First-principles data

amorphous InGaZnO4 of low density (5.53 g/cm³), Zn atom (bonded to 4 O; to 5 O without the defect; 2.60 Å from the defect) at interstitial H (charge +1; as a hydroxyl; nearest metals In at 2.5 Å, Zn at 2.6 Å, In at 2.6 Å, Zn at 2.7 Å and Ga at 2.9 Å); LAK on r²SCAN geometries (remark: such values missed their lab check; a learned potential made the glass; includes a lasting rearrangement of the glass); ⁶⁷Zn quadrupole coupling C_Q (eQV_zz/h): 25.0 MHz